{"compound": "CH₄ adsorbed on GaAs(100)-(2×2), ending in As dimers with one H each", "system": "undissociated, 0.78 molecules/nm²", "method": "r2SCAN+rVV10", "net Bader charge on the adsorbate [e]": -0.02, "vacuum level shift on adsorption [eV]": -0.06}
{"compound": "m-ZrO₂", "system": "pair made of substitutional Sc on the Zr site and substitutional Al on the Zr site (Sc_Zr–Al_Zr), charge -1, spin 1/2, about C1 symmetry, nucleus: Zr with 7 O at 2.05 to 2.31 Å, 2.31 Å from the atom with the most spin", "method": "PBEsol on HSE06 geometries", "remark": "this charge is never the stable one; the isotropic part lacks core polarization", "axial ⁹¹Zr hyperfine coupling b (A∥ = a + 2b) [MHz]": 0.43}